Simulation summary

Crystal  Symmetry  Case  measured  Method  Result
Ag5VS4Br2  Amm2  -  -  HSE06  calculated direct gap E_g^dir 1.17 eV
ordered LaI2.5Br0.5  Pm  -  -  r2SCAN+rVV10  magnetic moment 0.00 Bohr magnetons per atom
Mn2VSn  Fm-3m  -  -  r2SCAN  average volume per atom 16.0 A^3/atom
CsCo2S2  I4/mmm  -  -  r2SCAN  ΔE_f -0.72 eV per atom
Ba2CrMn3P4  P42/mcm  -  -  r2SCAN+rVV10  D_calc 4.94 g/cm³; energy relative to competing phases 10 meV atom⁻¹; cohesive energy E_c 4.27 eV per atom; N(E_F) 0.24 per eV per atom
NaSrP  P-62m  gap: HSE06, wavelength: 589, thickness: 500  -  r2SCAN  calculated Kane energy at the minimum direct band gap 3.06 eV
rutile-type FeF2  -  -  density = 4.28 g/cm³ (rutile)  r2SCAN+U  D_calc 4.24 g/cm³; energy relative to competing phases -193 meV atom⁻¹
ScSiTe3  R-3  -  -  r2SCAN+rVV10  ΔE_f -0.80 eV per atom
Li3BeH5  Fm-3m  -  -  r2SCAN  magnetic moment 0.00 Bohr magnetons per atom
demicheleite-(Cl) (BiSCl)  Pnma  -  density = 6.04 g/cm³ (298 K, X-ray)  r2SCAN+D4  D_calc 5.87 g/cm³
Ti5GaSb2  I4/mcm  -  -  r2SCAN  magnetic moment 0.00 Bohr magnetons per atom
Ca2ReTcO6  R-3  -  -  r2SCAN  calculated band-gap energy 0.94 eV
rock-salt LaN  Fm-3m  -  formation enthalpy = -302 kJ/mol (rock salt)  r2SCANh  ΔE_f -1.54 eV per atom
VMn2Co3As3  Imm2  -  -  r2SCAN  ΔE_f -0.35 eV per atom
BaFeO2F  P4/mmm  double counting: following, kelvin: 600  -  PBEsol+DMFT at 600 K  magnetic-ion share of the DMFT DOS at the gap edge where that share is smaller (0 if gapless or if a wide band sets the gap) 51 %
GdTiSbO6  P312  -  -  r2SCAN  ΔE_f -2.81 eV per atom
TaTe2  R-3m  -  TaTe2 (phase not stated): density = 9.4 g/cm³ (monoclinic)  r2SCAN+D3  D_calc 8.87 g/cm³; energy relative to competing phases 39 meV atom⁻¹; N(E_F) 0.60 per eV per atom
NH4I3  R3m  -  -  r2SCAN+D4  magnetic moment 0.00 Bohr magnetons per atom
K3TaSe6  P1  -  -  r2SCAN  magnetic moment 0.00 Bohr magnetons per atom
ZrI2  C2/m  -  -  r2SCAN+D3  D_calc 5.98 g/cm³; energy relative to competing phases 54 meV atom⁻¹; N(E_F) 0.35 per eV per atom
CaAu7Si2  Cmmm  -  -  r2SCAN  D_calc 13.45 g/cm³; energy relative to competing phases 0 meV atom⁻¹; cohesive energy E_c 3.83 eV per atom; N(E_F) 0.24 per eV per atom
SrCrO4  P6222  -  SrCrO4 (monoclinic, P21/c): formation enthalpy = -1435 kJ/mol  r2SCAN  ΔE_f -2.52 eV per atom
Sr3CaN2I2  Cm  -  -  r2SCAN  magnetic moment 0.00 Bohr magnetons per atom
Ni9O10  P-1  -  -  r2SCAN+U  ΔE_f -1.13 eV per atom
MnTi2O4  P41  -  -  r2SCAN+U+rVV10  magnetic moment 0.43 Bohr magnetons per atom
CoIBr  Cc  -  -  r2SCAN+U+rVV10  average volume per atom 32.4 A^3/atom
V2BP  P63/mmc  -  -  r2SCAN  B_0 211 GPa
Li7P5  P-43m  -  -  LAK  ΔE_f -0.59 eV per atom
AgCu2I3  Cmme  -  -  HSE06  calculated band-gap energy 2.59 eV
CrReO3F3  P1  -  -  r2SCAN+U  ΔE_f -2.32 eV per atom
Rb2MnVCl6  Fm-3m  -  -  r2SCAN+U  max. atomic moment 4.49 Bohr magnetons; saturation magnetisation μ_0M_s 0.37 T; energy of the lowest non-ferromagnetic order relative to the ferromagnetic state 2 meV per magnetic atom
PbAu2S2  P41212  -  -  DD-RSH-CAM with spin-orbit coupling  calculated DD-RSH-CAM minimum direct gap minus fundamental gap 0.00 eV